Formula, Space group, Case, Functional, Result
CsCl-type ScSb, -, -, hybrid DFT (HSE06), electronic DOS in a window of about ±0.2 eV centered on the Fermi energy 0.444 states/eV per atom
Bi3SbSe2Te4, No. 6, (010) in-plane biaxial strain of +2%, TM, calculated smallest valence-to-conduction band gap at the same k-point 0.404 eV